First-principles data

rev-vdW-DF2//r2SCAN+rVV10 predicts that the reaction Ga(CH3)2* + F* + CH4(g) → Ga(CH3)3* + HF(g) at a top Ga atom (originally bonded to 6 F) on GaF3(01-12) at its sixfold site (2.01 nm² cell) (remark: not checked against measurements; a state may be metastable) has a reaction energy ΔE for taking up the ligand of 1.60 eV.

hybrid DFT (HSE06) predicts that Cu incorporated on the Si sublattice in α-quartz SiO2 (charge -2, spin 1/2, about C2 symmetry, nucleus: O with 2 Si at 1.61 to 1.65 Å, 4.4 Å from the atom with the most spin, mean of 2 alike) has an isotropic hyperfine interaction with the oxygen-17 nucleus of -0.59 MHz, an anisotropic part b of the ¹⁷O hyperfine interaction (A∥ = a_iso + 2b) of -0.47 MHz, a quadrupolar coupling constant χ of oxygen-17 of -4.90 MHz, an EFG asymmetry (Vxx − Vyy)/Vzz of 0.37, a Voronoi spin population of the atom of 0.002 electrons and a p contribution to the site's PAW-sphere spin magnetisation of 0.002 electrons.